First-principles data

At the GGA-PBEsol level, β-GaN shows a calculated bandgap of 1.73 eV. Experiment gives it a band gap of 3.3 eV (zincblende, 0 K, direct).